Simulation summary

We ran r²SCAN+rVV10 on a surface Zr atom (bonded to 6 O, and to O of the adsorbate; 1.1 Å below the adsorbate-free surface's top heavy atom) beside reacted SOCl2 (split into ClOS (on O and Zr) and Cl (on Zr)) on bare monoclinic ZrO2(-111) (coverage 0.75 per nm²) (remark: other products may be lower) and found that its shortest bond length Zr-O is 2.06 Å, its longest bond length Zr-O is 2.26 Å and its bond length Zr-O (to the adsorbate) is 2.43 Å.